First-principles data

We ran r2SCAN on HgAsSb (P3m1, no. 156) (+1% biaxial strain parallel to (0001)) and found that its out-of-plane strain normal to (0001) is -1.848 %.
When NbWSe₂Te₂ (P3m1, no. 156) (+1% biaxial strain parallel to (0001)) is calculated with r2SCAN+rVV10, the out-of-plane strain normal to (0001) is -0.458 %.
When Mg₂ZnBN₃ (P6₃/mmc, no. 194) (-2.25% biaxial strain parallel to (0001)) is calculated with HSE06, the out-of-plane strain normal to (0001) is 0.994 %.
We ran r2SCAN on Ti₆O (P3̄1c, no. 163) (+2% biaxial strain parallel to (0001)) and found that its out-of-plane strain normal to (0001) is -1.116 %.
When Lu6TaO12 (R-3) (-2% biaxial strain in the (0001) plane) is calculated with r2SCAN, the out-of-plane strain normal to (0001) is 1.445 %.
We ran r2SCAN+D3(BJ) on Bi3S4 (R-3m) (+0.8% biaxial strain in the (0001) plane) and found that its out-of-plane strain normal to (0001) is -1.131 %.
We ran r2SCAN on Sr₂PtCu (P6₃/mmc, no. 194) (-1.5% biaxial strain parallel to (0001)) and found that its out-of-plane strain normal to (0001) is 0.845 %.
When Ta₄AuC₂As (P6̄m2, no. 187) (+1.6% biaxial strain parallel to (0001)) is calculated with r2SCAN, the out-of-plane strain normal to (0001) is -1.284 %.